DFT results

When the (11-20) surface of Fe3Co5 in #156 (4.9 Å film) is calculated with HSE (remark: doubtful: the cells may differ in a second way, such as a distortion that only some of them made, so their differences needn't come from the stated change), the magnetic moment is 2.4 Bohr magnetons per atom.

We ran optB86b-vdW on the (10-10) surface of TiCu3 in #194 (9.2 Å film) and found that its workfunction is 4.2 eV.

We ran MACE-MPA-0 (machine-learned potential) on the (1 0 0) surface of Co8Sn in #139 (11.3 Å film) and found that its E_surf is 2.3 J/m2.

We ran HSE on CuSb in P21/m and found that its calculated band-gap energy is 0.0 eV.

We ran HSEsol on the (1 1 0) surface of TaRh5Ga4 in #123 (8.3 Å film) and found that its workfunction is 4.8 eV.

When the (11-20) surface of ordered BeHg0.5Zn0.5Te2 in #156 (10.4 Å film) is calculated with HISS, the calculated band-gap energy is 2.5 eV.

We ran PET-MAD-S 1.6 (machine-learned potential) on the (1 1 0) surface of TiNb2Mo3 in #38 (7.8 Å film) and found that its E_surf is 2.9 J/m2.

When In7Al28As13SSb21 in R3 is calculated with r²SCAN, the calculated occupied-unoccupied gap is 0.000 eV.

When the (1 0 0) surface of Ba2AgSbO6 in #87 (8.4 Å film) is calculated with HSE03 (remark: doubtful: it includes the strain energy of another functional's geometry), the E_surf is 1.0 J/m2.

When ordered Mg0.5Zn0.5SiO3 in #15 is calculated with rigid-ion Morse (force field), the lowest optical-branch frequency at the BZ center (negative for an imaginary mode) is 115.4 cm⁻¹.

When VW3 in #71 is calculated with r²SCAN, the average volume per atom is 15 Å^3/atom.

We ran r²SCAN+rVV10 on V2Mn3CoSi2 in #160 and found that its electronic DOS in a window of about ±0.2 eV centered on the Fermi energy is 0.166 states/eV per atom.